Calculated properties

Formula, Space group, Method, Bulk elastic modulus [GPa]
tetragonal Hf8CoSi3, P422, r²SCAN, 141